r²SCAN predicts that amorphous Ni₅₀Pd₅₀ alloy (remark: a learned potential made the glass; some cells are partly ordered; this method failed its lab check) has a total thermal conductivity at 100 K of 4.54 W/(m·K), a total thermal conductivity at 150 K of 6.62 W/(m·K), a total thermal conductivity at 200 K of 8.65 W/(m·K), a total thermal conductivity at 250 K of 10.7 W/(m·K), a total thermal conductivity at 400 K of 16.7 W/(m·K) and a total thermal conductivity at 500 K of 20.6 W/(m·K).

HSE gives the point defect Cᵢ in a-Al₄₀O₆₀ (site-averaged) (remark: this method missed its lab check; a learned potential made the glass) a vertical defect level above Ev, charge state -3 to -2 of 2.08 eV and a -3 → -2 charge transition level below the conduction band bottom, atoms fixed in the relaxed structure of charge state -3 of 3.39 eV.